Calculated properties

crystal & space group & case & functional & remark & result \\
\hline
single Rh adatom on α-cristobalite SiO2(101) with 4.9 NH2 per nm² & - & unreacted with the surface & r2SCAN+rVV10 & this method missed its lab check; the surface is metastable, as it has a lower form & energy released on adsorbing a free atom from vacuum (positive if exothermic) 2.23 eV \\
gaseous MoOS2 & - & name: oxodisulfidomolybdenum & G0W0@ωB97X-D3(BJ)//ωB97X-D3(BJ) & not checked against measurements & binding energy of occupied level 7 counted down from the HOMO, degenerate levels counted once 13.7 eV; binding energy of occupied level 8 counted down from the HOMO, degenerate levels counted once 13.9 eV; binding energy of occupied level 9 counted down from the HOMO, degenerate levels counted once 20.9 eV; binding energy of occupied level 10 counted down from the HOMO, degenerate levels counted once 28.2 eV \\
amorphous gallium zinc oxide with an atomic Ga:Zn ratio of 5:1 & - & O atom (of a hydroxyl; neighbours Ga at 1.90 Å (which has 4 O), Ga at 2.04 Å (5 O); H at 0.982 Å; 0.98 Å from the defect) at interstitial H (charge +1; as a hydroxyl; nearest metals Ga at 2.3 Å, Ga at 2.4 Å, Ga at 2.6 Å, Zn at 2.6 Å and Ga at 3.1 Å) & HSE06 on r2SCAN geometries & such values missed their lab check; a learned potential made the glass & electric quadrupole coupling constant C_Q of the O-17 nucleus 6.08 MHz; electric field gradient asymmetry parameter 0.72 \\
cleavage of the Si–C bond in Si(OSiH3)(OH)2-CH3, a molecular model of low-k organosilicate glass, by aqueous HF + H3O⁺ & - & 3 further explicit waters, etchant at 1 mol/L, its parts already together, associative path & PBE0-D3(BJ)/SMD//B3LYP-D4 & this method missed its lab check & ΔG‡(25 °C, largest rise from reactants or any earlier minimum) 158.7 kJ/mol; base-10 logarithm of the per-bond Eyring rate in s⁻¹ at 25 °C and a pre-associated etchant concentration of 1 mol L⁻¹ -15.0 \\
β-Si3N4 & P63/m & P-Ge pair (P_{Si}–Ge_{Si}), net spin 1 μB at charge 0 and 0 μB at charge -1, in a metastable form at charge -1 & HISS & one charge is never the lowest (negative U) & mass-weighted displacement ΔQ between charge states 0 and -1 2.85 amu^½ Å; maximum atomic displacement between charge states 0 and -1 0.45 Å \\
beta-Ga2O3 & - & vacancy-N pair (V_{O}–N_{O}), on the O site with 3 Ga neighbours at a mean 1.91 Å and the O site with 4 Ga neighbours at a mean 2.01 Å, net spin 0 μB at charge +1 and 1 μB at charge 0, in a metastable form at charge +1 & r²SCAN & one charge is never the lowest (negative U); from an extrapolated curve; such values missed their lab check & E(q = 0, Req of q = +1) − E(q = 0, Req of q = 0) 2.52 eV \\
a shorted capacitor of wurtzite ZnO (0001) between W(110) electrodes & - & 8 cation planes thick, bcc W strained to fit the film, single domain, planes counted from the interface that the polarization points away from & r2SCAN+rVV10 & not checked against measurements; an interface reacted & out-of-plane polar cation–anion displacement in cation layer 1 0.98 Å; out-of-plane polar cation–anion displacement in cation layer 2 0.67 Å; out-of-plane polar cation–anion displacement in cation layer 3 0.65 Å; out-of-plane polar cation–anion displacement in cation layer 4 0.63 Å; out-of-plane polar cation–anion displacement in cation layer 5 0.62 Å; out-of-plane polar cation–anion displacement in cation layer 6 0.62 Å \\
N2H4 adsorbed on the Ru(0001) surface precovered with 2.9 × 10^14 PF3/cm² & - & 1.02 nm² cell & rev-vdW-DF2 & this method missed its lab check on clean surfaces & surface binding energy of the adsorbate, Eb (negative if bound) -2.03 eV; adsorption energy penalty vs. the clean surface (positive = weaker binding) -0.30 eV \\
amorphous HfO2 with a surface OH density of 6.7 nm⁻² & - & band of the symmetric Hf-O stretch of OH bonded to two Hf (mixed with the Hf-O stretch of OH bonded to Hf; one mode per cell) at the reacting site before the step O-H* + HfCl4 → O-HfCl3* + HCl, 1.2 nm² cell & rev-vdW-DF2 & one small patch, and a learned potential made the glass & mean length of the bonds involved in the stretch 2.123 Å \\
amorphous indium gallium oxide with an atomic In:Ga ratio of 2:1 & - & O atom (bonded to 3 In and 1 Ga; 3.99 Å from the defect) at an O vacancy (charge 0; the missing O was bonded to 4 In; nearest metals In at 1.8 Å, In at 1.9 Å, In at 2.4 Å, In at 2.5 Å and Ga at 3.5 Å) & r²SCAN & not checked against measurements; a learned potential made the glass; with the core hole its sign may differ & initial-state contribution to the O 1s binding energy shift from the average over O atoms in the defect-free film -0.02 eV; ΔEB(O 1s, initial state) with respect to the same site in the defect-free cell -0.01 eV \\
gaseous OtBu & - & name: tert-butoxyl radical & G0W0@ωB97X-D3(BJ)//ωB97X-D3(BJ) & not checked against measurements & binding energy of occupied level 19 counted down from the HOMO, degenerate levels counted once 31.7 eV \\
H2O adsorbed on Mo(110) precovered with 1.7 C6H6 per nm² & - & 1.75 nm² cell & r2SCAN+rVV10//rev-vdW-DF2 & the same calculation in rev-vdW-DF2 missed its lab check on clean surfaces; the clean surface's cell may differ in width & adsorption energy penalty vs. the clean surface (positive = weaker binding) 0.07 eV \\
aqueous F⁻-induced Si–Si bond cleavage in SiF3–SiF3, a cluster model for silicon & - & 3 further explicit waters, etchant at 1 mol/L, associative path & LC-ωPBE-D3(BJ)/SMD//B3LYP-D4 & this method missed its lab check & ΔG of the reactant complex vs. separated reactants (25 °C) 17.7 kJ/mol; Gibbs free energy at 25 °C of adduct intermediate Int1 referenced to the infinitely separated reactants -45.3 kJ/mol; free energy of the second transition state (Si-F bond formation with 3 hydrogen transfers) with respect to the isolated reactants at 25 °C -25.8 kJ/mol; ΔG of the second intermediate vs. separated reactants (adduct, 25 °C) -69.4 kJ/mol; ΔG(TS3) vs. separated reactants, Si–Si bond breaking, T = 25 °C -5.3 kJ/mol; relative free energy ΔG of the bond-cleaved intermediate Int3 bearing a new group on the centre at 25 °C (separated reactants taken as zero) -20.7 kJ/mol \\
InGaZnO4 (amorphous) & - & Ga atom (neighbours O at 1.81, 1.88, 1.90 and 2.16 Å; nearest metal Zn at 2.98 Å; 2.13 Å from the defect) at an O vacancy with one H 3.5 Å away (charge 0; as H on metal; the missing O was bonded to 1 In, 1 Ga and 2 Zn; the metals nearest to the vacant site are Zn at 1.6 Å, Ga at 2.1 Å, Zn at 2.2 Å, Zn at 2.2 Å and Zn at 3.6 Å) & HSE06 on r2SCAN geometries & not checked against measurements; a learned potential made the glass; this method's Ga and In couplings were 30 to 70% too small in two measured radicals; the isotropic part lacks core polarization; this form is never the stable one in HSE06 & a_iso for ⁶⁹Ga 212 MHz; principal hyperfine parameter Aii(⁶⁹Ga), smallest by absolute value 176 MHz; intermediate-magnitude principal component of the gallium-69 hyperfine interaction 179 MHz; ⁶⁹Ga HFC tensor principal value of greatest magnitude 281 MHz \\
single He atom inserted into amorphous Ta36Si14N50 & - & mean over cells & r2SCAN on a learned potential's geometries & a learned potential made the glass; too high, as those sites weren't relaxed in DFT & median site energy of the other sites relative to the most stable site 1.97 eV \\
amorphous indium gallium oxide with an atomic In:Ga ratio of 3:1 & - & O atom (bonded to 2 In and 2 Ga; 3.42 Å from the defect) at an O vacancy (charge +2; the missing O was bonded to 3 In and 1 Ga; nearest metals In at 2.2 Å, Ga at 2.2 Å, In at 2.3 Å, In at 2.5 Å and In at 3.3 Å) & LAK on r2SCAN geometries & such values missed their lab check; a learned potential made the glass; the structure isn't a minimum in HSE06 & electric quadrupole coupling constant C_Q of the O-17 nucleus -1.01 MHz \\